Compound	Space group	Case	Functional	Result
In2N	R-3m	-	SCAN+rVV10	cell volume per atom 17.1 Å^3/atom
TiTaZn4	P4/mmm	-	MACE-MPA-0 (machine-learned potential)	formation energy per atom -0.10 eV/atom
HfZrSnS6	R3	at 2 GPa	r²SCAN+D3(BJ)	unit-cell parameter a 6.290 Å; lattice parameter c 17.09 Å; mass per unit volume 4.940 g/cc; mean NN distance 2.542 Å; minimum first-shell coordination distance d_min of Sn 2.557 Å; maximum distance from Sn to its first-shell neighbors 2.557 Å
MgZn2Se3	P3m1	-	PBEsol	Debye temperature ΘD from the average sound velocity 255.6 K